vdW-DF-cx predicts that Ta4SeS (space group P4mm) has a density of 13.24 g/cm³, an energy above competing phases of 20 meV/atom and a states at Fermi level of 0.60 per eV per atom. r2SCAN predicts that Cd2GeO4 (space group R-3) has a net moment of 0.00 μB/atom. r²SCAN+U predicts that Li2Mn3Si2O8 (space group P1) has a largest atomic moment of 4.10 μB, a magnetisation of 0.00 T and a lead of parallel spins over the best other order of -34 meV per magnetic atom. strained cells' stresses (r²SCAN+rVV10) predicts that ScGaTe3 (space group Cmc21) has a longitudinal modulus, as AMSET was given it of 50 GPa. r2SCAN predicts that Hf3CuN (space group Cmcm) (remark: without scattering by electrons; metallic, and in good metals electrons carry most of the heat; the lattice part leaves out scattering by electrons, so may be too high) has a lattice thermal conductivity along a at 300 K by the Boltzmann equation in r2SCAN of 10.94 W/(m K), a lattice thermal conductivity along b at 300 K by the Boltzmann equation in r2SCAN of 6.28 W/(m K), a lattice thermal conductivity along c at 300 K by the Boltzmann equation in r2SCAN of 11.44 W/(m K), a mean lattice thermal conductivity with one isotope of each element at 300 K by the Boltzmann equation in r2SCAN of 9.75 W/(m K) and a lattice thermal conductivity in its best direction at 300 K by the Boltzmann equation in r2SCAN of 11.44 W/(m K). r2SCAN gives GaAlTe3 (space group Cc) a calculated least direct gap of 1.39 eV. r2SCAN gives α-tantalum hemicarbide (space group P-3m1) a calculated band gap of 0.00 eV. Measurements on it find a band gap of 0 eV (a metal, no gap). r²SCAN+U gives La4Ni3O8 (La438) (space group I4/mmm) a free path beyond which half of the heat is carried at 300 K by the Boltzmann equation in r2SCAN+U of 14.2 nm and a share of the heat-carrying phonons' scattering that is by four-phonon collisions at 300 K by the Boltzmann equation in r2SCAN+U of 9.0 %. r2SCAN gives BaHg2Bi (space group Fm-3m) a net moment of 0.00 μB/atom. r²SCAN+D4 predicts that IO3 (diiodine hexaoxide) (space group P-1) has a net moment of 0.00 μB/atom. Boltzmann equation in r²SCAN gives RaAl4O7 (space group Pnma) a share of the lattice thermal conductivity that is tunnelling between modes at 300 K by the Boltzmann equation in r2SCAN of 26.34 % and a mean width of the phonons, as a share of their frequency, at 300 K by the Boltzmann equation in r2SCAN of 2.31 %. r²SCAN+D4 gives γ-gallium selenide a density of 5.01 g/cm³ and an energy above competing phases of -92 meV/atom. In experiments on GaSe (hexagonal, layered), the density is 5.03 g/cm³. r2SCAN gives Sr2AlGe3 (space group Pnma) a net moment of 0.00 μB/atom. HSE06 predicts that Sc2TiO5 (space group Cmcm) has a calculated least direct gap of 5.01 eV. r²SCAN+U predicts that V3Si2O8 (space group Pc) has a bulk modulus of 186 GPa. Meep, on r²SCAN gives Sr3Bi2O (space group Pbam) a wire-grid extinction ratio at 193 nm of 12.9 dB and a wire-grid transmittance at 193 nm of 25 %. r2SCAN predicts that Fe7Ni (space group Im-3m) has a bulk modulus of 192 GPa. r2SCAN predicts that the (110) face of Zr8C2N3 (space group C2/m) has a work function of 2.89 eV. r²SCAN, for the best-conducting or the mean polarisation predicts that Sr2MgReO6 (space group C2/m) has an energy of the lowest plasmon for the best-conducting or the mean polarisation of 1.02 eV. Boltzmann equation in the hybrid HSE06 gives β-lanthanum scandium borate a share of the lattice thermal conductivity that is tunnelling between modes at 300 K by the Boltzmann equation in HSE06 of 17.59 %, a ratio of the best direction's lattice thermal conductivity to the worst's at 300 K by the Boltzmann equation in HSE06 of 1.05, a lattice thermal conductivity in its worst direction at 300 K by the Boltzmann equation in HSE06 of 3.23 W/(m K), a mean width of the phonons, as a share of their frequency, at 300 K by the Boltzmann equation in HSE06 of 2.24 % and a mean lattice thermal conductivity in HSE06 at 300 K of 3.4 W/(m K). In experiments on LaSc3(BO3)4 (phase not stated), the thermal conductivity is 3.52 W/(m K) (undoped host). r2SCAN predicts that the (110) face of MnAu2 (space group I4/mmm) has a work function of 4.61 eV. r²SCAN+U gives CsV3O6(SeO3)2 (space group P63) an electronic permittivity of 4.22, a lowest optical vibration at Γ of 49 cm⁻¹ and a highest vibration at Γ, with the longitudinal shift of 973 cm⁻¹. r²SCAN+rVV10 gives Ba6Bi3O (space group Cmc21) a density of 5.37 g/cm³, an energy above competing phases of 120 meV/atom, a cohesive energy of 3.78 eV/atom and a states at Fermi level of 0.28 per eV per atom. Boltzmann equation in r²SCAN gives GaAl3N4 (space group Pm) a share of the lattice thermal conductivity that is tunnelling between modes at 300 K by the Boltzmann equation in r2SCAN of 0.06 %, a ratio of the best direction's lattice thermal conductivity to the worst's at 300 K by the Boltzmann equation in r2SCAN of 1.42, a lattice thermal conductivity in its worst direction at 300 K by the Boltzmann equation in r2SCAN of 123.03 W/(m K), a mean width of the phonons, as a share of their frequency, at 300 K by the Boltzmann equation in r2SCAN of 0.25 %, a mean lattice thermal conductivity at 300 K by the Boltzmann equation in r2SCAN of 142.80 W/(m K) and a mean lattice thermal conductivity in r2SCAN at 300 K in grains of 20 nm of 17.7 W/(m K).